{"compound": "an O vacancy near the interface of SiO2 on Si3N4 (model 2)", "system": "0.6 Å into the amorphous SiO2 from interface 1, at a site bonded to 2 Si", "method": "TASK", "remark": "one site in one model; a metastable level in HSE06; the same calculation in HSE06 missed its lab check", "transition level above valence band of amorphous Si3N4 (+2/+1) [eV]": 0.33, "transition level above valence band of amorphous Si3N4 (+1/0) [eV]": 0.49}
{"compound": "an N vacancy near the interface of amorphous Al2O3 on amorphous Si3N4", "system": "3.1 Å into the amorphous Si3N4 from interface 2, at a site bonded to 3 Si", "method": "HISS", "remark": "one site in one model; a metastable level in HSE06; the glass itself may hold the carrier; the carrier is trapped on other atoms nearby; the same calculation in HSE06 missed its lab check", "transition level above valence band of amorphous Si3N4 (+3/+2) [eV]": 0.99}